DFT results

crystal	space group	theory	remark	result
HfGeTe4	Cmc21	r2SCAN+rVV10 and r2SCAN	signs depend on the cell's orientation	piezoelectric coefficient d15 5.2 pC/N; piezoelectric coefficient d24 13.6 pC/N; piezoelectric coefficient d31 -2.7 pC/N; piezoelectric coefficient d32 8.4 pC/N; piezoelectric coefficient d33 1.9 pC/N
orthorhombic Ca2MgAsP	Cmc21	r2SCAN	signs depend on the cell's orientation	piezoelectric coefficient d15 1.6 pC/N; piezoelectric coefficient d24 -7.6 pC/N; piezoelectric coefficient d31 2.1 pC/N; piezoelectric coefficient d32 -6.1 pC/N; piezoelectric coefficient d33 5.1 pC/N
tetragonal Na4BeAlSi4O12Cl	I-4	r2SCAN	signs depend on the cell's orientation	piezoelectric coefficient d14 4.0 pC/N; piezoelectric coefficient d15 -1.3 pC/N; piezoelectric coefficient d31 -1.9 pC/N; piezoelectric coefficient d36 4.4 pC/N
triclinic ZrTi2O6	P1	r2SCAN	signs depend on the cell's orientation	piezoelectric coefficient d21 -0.1 pC/N; piezoelectric coefficient d22 0.2 pC/N; piezoelectric coefficient d23 -0.1 pC/N; piezoelectric coefficient d24 1.2 pC/N; piezoelectric coefficient d25 3.0 pC/N; piezoelectric coefficient d26 -3.7 pC/N